Computed values

Formula  Symmetry  System  Functional  Remark  Result
In2GaP2As  P3m1  on the lattice of In2GaP2Sb  PET-MAD-S 1.6 (machine-learned potential)  -  polycrystalline shear modulus in the Voigt-Reuss-Hill approximation 32.34 GPa; Hill-averaged Young's modulus 79.19 GPa; C11 95.36 GPa; C12 26.64 GPa; C13 20.29 GPa; C33 105.8 GPa
Mo2SiGe3  No. 6  -  DFT-r2SCAN  -  formation enthalpy -0.2 eV atom⁻¹
ZrO2  P42/nmc  +1.2% uniaxial strain along [110]  DFT (LDA)  doubtful  hole effective mass (harmonic mean over directions) 1.453 m_0
Mo6PbSe4S4  P-1  +1% biaxial strain in the (001) plane, other dimensions held  DFT-PBE  -  E(ε) − E(0) 1.184 meV atom⁻¹; mean in-plane stress (negative in compression) 1.325 GPa
Sc2YN3  No. 12  +0.5% (001) biaxial strain  DFT-PBE  -  volume 13 Å³/atom
PbS  -  two-dimensional structure  AM05  -  valence band maximum below the vacuum level 4.4 eV
NbTaN2  No. 156  -  PET-OMat-S (machine-learned potential)  without LO-TO splitting  highest phonon wavenumber at q = 0 (without LO–TO splitting) 662 cm-1
Sn2TiSiO8  No. 35  -  MACE-MPA-0 (machine-learned potential)  -  formation enthalpy -2.3 eV atom⁻¹